crystal & symmetry & case & theory & ionization potential [eV] \\
\hline
Ca2MgAl2Si3O12(100) surface & P-1 & outermost layer 2 O (out of Si2O4), subsurface Si2O2 (out of Si2O4) and O, from the bulk band edges & HSE06 & 9.40 \\
BaMgBiF(101) surface & P4/nmm & outermost layer Ba, subsurface MgF, from the bulk band edges & r2SCAN+rVV10 & 2.90 \\